- single Pb atom on free-standing ML 1T-SnS2 with a top-bottom S vacancy pair at the shortest possible separation, at the minimum-energy position: r²SCAN+rVV10 local magnetic moment on the Pb atom from Hirshfeld partitioning 0.00 μB, net spin moment 0.0 μB